HSE06 on r2SCAN geometries run on amorphous InGaZnO4 of low density (5.53 g/cm³), Zn atom (neighbours O at 1.82, 1.93 and 2.02 Å; nearest metal Zn at 2.54 Å; 3.91 Å from the defect) at an O vacancy holding one H (charge 0; as H on metal; the missing O was bonded to 3 In and 1 Ga; nearest metals Ga at 1.9 Å, In at 2.6 Å, In at 2.6 Å, In at 3.2 Å and Ga at 3.2 Å) (remark: a learned potential made the glass; this form is never the stable one in HSE06) finished: integrated s spin density within the atom's PAW sphere = 0.028 electrons, α minus β p-electron population in the atom's PAW sphere = 0.053 electrons, local d spin magnetization in the PAW sphere = 0.022 electrons